{"compound": "Si2H6* + Br* → SiH3SiH2* + HBr* on Mo(110) (5.3 Br/nm² precoverage)", "system": "supercell area of 1.12 nm²", "method": "RPBE//rev-vdW-DF2", "remark": "not checked against measurements; an adsorbed state may be short-lived; only a state on top of the layer, and a chemisorbed one may have been missed; it may split as it lands; the layer rearranges into a higher form than its reference, and a lower one may exist", "surface reaction energy ΔE, each adsorbate in its own cell [eV]": 0.42}
{"compound": "ZnGaInO4", "space_group": "P2/m", "system": "Mn substituting for Ga, ordered cations, ground-state configuration in each charge state", "method": "HSE06", "remark": "not checked against measurements", "relaxation volume in charge state +1 with the Fermi level at the valence band maximum [Å³]": 0.5, "Ω_rel for q = +1 with E_F at the conduction-band minimum [Å³]": 4.1}
{"compound": "BaTiO3 (perovskite)", "system": "(001) film clamped to the lattice of SrRuO3, space group P4mm, pseudocubic axes a ≤ b, single domain at 0 K and fixed strain", "method": "LDA", "remark": "the same calculation in r2SCAN+rVV10 missed its lab check; the cell is polar, so this may be a frozen ferroelectric's response", "relative permittivity normal to the film between −1 and +1 MV/cm": 26.1, "through-thickness polarization induced by a 1 MV/cm field (polarity with the weaker response) [μC cm⁻²]": 2.15, "dielectric energy storage density under 1 MV/cm perpendicular to the film for the stiffer field sign [J/cm³]": 1.08}
{"compound": "the aqueous equilibrium [VOF2(OH)(H2O)2] + HF ⇌ [VOF3(H2O)2] + H2O", "method": "ωB97M-V/SMD//B3LYP-D4 with 12 explicit outer waters", "remark": "not checked against measurements, and ωB97M-V/SMD's mean absolute error on binding constants is 1.8 log units; a species may have a lower form", "logarithm of the equilibrium constant (log_10 K) at 25 °C": 1.7, "standard molar Gibbs energy of reaction at 25 °C [kJ/mol]": -9.4}
{"compound": "clean (-111)-oriented slab of monoclinic HfO2", "system": "reaction Hf(acnac)* + Hacnac(g) → Hf(acnac)2* + H* (on O) (acnac = 4-iminopent-2-en-2-olate) at a top Hf atom (originally bonded to 6 O), 1.31 nm² supercell", "method": "ωB97M-V//r²SCAN+rVV10", "remark": "not checked against measurements; a state may be metastable", "ligand uptake energy (negative = exothermic) [eV]": -1.78}
{"compound": "cell of 16 MgO formula units in the NaCl structure with 2 Be substituting for Mg", "system": "one quasi-random cell, (111) film at 0% biaxial strain, space group Cm", "method": "r²SCAN+rVV10", "remark": "not checked against measurements", "elastic strain energy relative to the stress-free state [meV per formula unit]": 0.0, "½(σ_11 + σ_22) in the film plane (positive when tensile) [GPa]": 0.0}
{"compound": "a-TiO2 with an OH site density of 4.1 sites/nm²", "system": "reaction Ru(tmm)(CO)3 → Ru(tmm)(CO)2* + CO (Ru(tmm)(CO)3 = tricarbonyl(trimethylenemethane)ruthenium) at a full inhibitor layer of pyridine (bound by pyridine + H* → C5H6N*; 1.4 per nm²), at a gas pressure of 10 Pa, in a 1.46 nm² simulation cell", "method": "transition-state theory on optB88-vdW//r²SCAN+rVV10", "remark": "not checked against measurements; one patch of a glass that a learned potential made; the reference layer relaxed to a lower form; the separated products may be too high; with estimated vibrations", "Arrhenius activation energy for desorption of the gaseous product at 250 °C [eV]": 0.26, "base-10 logarithm of the product desorption rate constant in s⁻¹ at 250 °C": 11.8}
{"compound": "low quartz (SiO2)", "system": "complex formed by S substituting for O and Mg substituting for Si, charge 0, atom: S with 1 O at 1.74 Å and 1 Si at 2.16 Å, part of the defect", "method": "r2SCAN", "ground-state q_Bader(S) [e]": -0.13}
{"compound": "FE BaTiO3 (tetragonal, P4mm, (001) orientation) between the Rh-terminated faces of two RhAl(001) electrodes shorted together", "system": "BaO-terminated film of 17 cation planes, RhAl electrodes (CsCl structure) coherently strained to the film, sharp interfaces, monodomain", "method": "r²SCAN+rVV10", "remark": "not checked against measurements", "second in-plane principal strain ε_2 of the electrode lattice-matched to the film (tension positive) [%]": -5.7, "higher principal misfit strain in the electrode fitted to the film (+ tensile, − compressive) [%]": -5.7}
{"compound": "Nb", "space_group": "Im-3m", "system": "substitutional Ru impurity", "method": "r2SCAN", "remark": "the same calculation in PBEsol missed its lab check", "one third of the trace of the isotropic elastic dipole tensor, Tr(P)/3 (positive if the defect expands the lattice) [eV]": -6.2}
{"compound": "a-Ta2O5 with an OH site density of 4.7 sites/nm²", "system": "reaction Ru(C6H6)(chd) → Ru(C6H6)* + chd (Ru(C6H6)(chd) = (benzene)(1,3-cyclohexadiene)ruthenium), surface cell area 1.27 nm²", "method": "r²SCAN+rVV10", "remark": "not checked against measurements; one patch of a glass that a learned potential made; the slab has a lower form", "adsorbed-product state energy with respect to the isolated reactants [eV]": 0.65, "reaction energy from the separated reactants to the separated products [eV]": 1.25, "energy of desorption of the volatile product [eV]": 0.60}
{"compound": "fluorine at the coincidence-lattice interface of iridium (111) with the nitrogen-terminated (111) face of TiN", "system": "most stable interstitial configuration, interfacial area of 1.02 nm² per solute, 16:13 surface-cell matching, rotated 13.9°, strains of 0.8% and 0.8% applied to TiN", "method": "r2SCAN", "remark": "not checked against measurements; an idealized interface, with no sites tried inside the TiN", "solute binding energy relative to a substitutional site in bulk Ir, negative if bound [eV]": -3.36}
{"compound": "Ir5Hf3B2", "space_group": "P4/mbm", "system": "at the r2SCAN equilibrium geometry", "method": "LAK + Boltzmann transport with a constant mean free path", "remark": "not checked against measurements", "three-axis-averaged transverse orbital Δρ/ρ(0) at Bℓ = 100 T nm (ℓ the mean free path) [%]": 0.94, "three-axis-averaged transverse orbital Δρ/ρ(0) at Bℓ = 1000 T nm (ℓ the mean free path) [%]": 63, "three-axis-averaged longitudinal orbital magnetoresistance at Bλ = 100 T·nm [%]": 0.45, "three-axis-averaged longitudinal orbital magnetoresistance at Bλ = 1000 T·nm [%]": 18}
{"compound": "a-HfO2 with an OH site density of 6.7 sites/nm²", "system": "reaction O-H* + HfCp2Me2 → O-Hf(C5H5)Me2* + CpH (HfCp2Me2 = bis(cyclopentadienyl)dimethylhafnium) at a full inhibitor layer of bis(dimethylamino)dimethylsilane (bound by SiMe2(NMe2)2 + H* → SiC4H12N* + C2H7N; 1.7 per nm²), less one molecule per cell,, surface cell area 1.19 nm²", "method": "rev-vdW-DF2//r²SCAN+rVV10", "remark": "not checked against measurements; includes a rearrangement of the surface; one patch of a glass that a learned potential made", "adsorbed-product state energy with respect to the isolated reactants [eV]": -0.66}
{"compound": "c-In2O3", "system": "N substituting for O, charge 0, spin 1/2, about C1 symmetry, nucleus: In with 5 O at 2.14 to 2.27 Å and 1 N at 2.18 Å, 2.18 Å from the atom with the most spin", "method": "r²SCAN on HSE06 geometries", "¹¹⁵In nuclear quadrupole coupling constant [MHz]": -86.0, "net unpaired spin inside the atomic Voronoi polyhedron [electrons]": -0.006}
{"compound": "sinoite (Si2N2O)", "system": "complex formed by a missing O atom and a N antisite on the O site, charge -1, atom: N with 2 Si at 1.62 Å, part of the defect", "method": "PBEsol ΔSCF on r²SCAN geometries", "remark": "such values missed their lab check", "N 1s XPS chemical shift relative to the defect-free host [eV]": -3.23}
{"compound": "diamond cubic Si", "space_group": "Fd-3m", "system": "Pt on Si's site, net spin 0 μB at charge 0 and 1 μB at charge -1", "method": "DD-r²SCAN", "remark": "the spin is unsure", "(−1/0) charge transition level above the VBM [eV]": 0.86, "(−1/0) charge transition level below the CBM [eV]": 0.29, "observed": "Si (Fd-3m): defect level above the valence band 0.34 eV (for Pt, acceptor), defect level below the conduction band 0.23 eV (for Pt, acceptor, substitutional)"}
{"compound": "germanium–rhenium neutral-atom pair in isolation", "system": "zero of energy at infinitely separated atoms, lowest electronic state obtained", "method": "scalar-relativistic r²SCAN", "remark": "not checked against measurements", "two-body interaction energy at 0.8 Å separation [eV]": 475.1, "two-body interaction energy at 0.9 Å separation [eV]": 288.3}
{"compound": "clean (110) surface of NiAl", "system": "Si atom (bonded to H and N, and to 2 Ni of the surface) of intact adsorbed SiH3(NEt2), coverage 1.08 × 10¹⁴ cm⁻²", "method": "r²SCAN on r²SCAN+rVV10 geometries", "Bader atomic charge q(Si) in the electronic ground state [e]": 1.98, "atoms-in-molecules (AIM) charge on Si with the core vacancy present and its charge counted [e]": 0.90, "Bader electron gain ΔN of the adsorbate in response to core ionization (overestimates the transferred charge)": 1.61}
{"compound": "strontium–tellurium neutral-atom pair in isolation", "system": "lowest electronic state found, unrestricted calculation", "method": "scalar-relativistic r²SCAN", "excess of α over β electrons at an interatomic distance of 0.8 Å": 2, "excess of α over β electrons at an interatomic distance of 0.9 Å": 2, "excess of α over β electrons at an interatomic distance of 1 Å": 2, "excess of α over β electrons at an interatomic distance of 1.1 Å": 2, "excess of α over β electrons at an interatomic distance of 1.2 Å": 2, "excess of α over β electrons at an interatomic distance of 1.3 Å": 2}
{"compound": "elementary step RuO2* → RuO* + O* on N-covered Ru(0001) with 5.9 preadsorbed N atoms per nm²", "system": "supercell area of 1.02 nm²", "method": "rev-vdW-DF2", "remark": "this method missed its lab check on clean surfaces' barriers", "barrier height from the adsorbed reactant to the transition state [eV]": 0.42, "reverse barrier referenced to the products adsorbed separately [eV]": 0.89, "E_TS(covered) − E_TS(clean), both relative to the gas phase [eV]": 1.20}
{"compound": "SiH4(a) + Br(a) → SiH3(a) + HBr(a) on C54 TiSi2(111) (Si-terminated)", "method": "harmonic transition-state theory on RPBE//rev-vdW-DF2", "remark": "a pose with a barely broken bond is lower", "log10(k_f/s⁻¹) at 200 °C, per site at unit coverages": -0.9, "log10(k_f/s⁻¹) at 300 °C, per site at unit coverages": 1.0, "log10(k_f/s⁻¹) at 400 °C, per site at unit coverages": 2.4}
{"compound": "ZrO2:Co (6.25 cat%) in the monoclinic P21/c phase with compensating V_O on 3.12% of sites", "system": "relaxed lattice parameters and positions (zero stress), one Zr30Co2O62 SQS, no configurational averaging", "method": "LDA", "remark": "not checked against measurements; the gap is narrow, which makes responses unsure", "mean optical dielectric constant": 5.42}
{"compound": "the gas-phase dissociation MoOCl2 → MoOCl + Cl", "method": "r²SCAN-D4//ωB97X-D3(BJ)", "remark": "not checked against measurements", "bond dissociation energy (BDE) at 0 K [eV]": 4.45}